Crystal, Symmetry, System, Theory, Formation enthalpy [eV]
CsTiTe2, C2/c, "neutral Ti vacancy, 32-atom cell, from the pure elements", DFT-r2SCAN, 2.58